Q: What does hybrid DFT (HSE06) give for a (010)-oriented surface of yttrium orthoscandate (P21/m) (3.7 Å thick layer)?
A: The electron affinity is 1.4 eV.

Q: What does r2SCAN+D3(BJ)-ATM give for a (11-20)-oriented surface of hexagonal yttrium sesquioxide (P-3m1) (5.5 Å thick layer)?
A: The electron affinity is 1.3 eV.
In experiments on Y2O3 (Ia-3), the electron affinity is 1.84 eV.

Task: estimate the DFT (PBE) result for a (11-20)-oriented surface of Pb2SeTe (R-3m) (4.5 Å thick layer).
Answer: electron affinity 3.5 eV

Q: What does DFT (PBEsol) give for a freestanding sheet of stannous telluride (R-3m) (2L)?
A: The electron affinity is 4.1 eV.
As measured, SnTe (cubic, Fm-3m) has an electron affinity of 4.5 eV (298 K).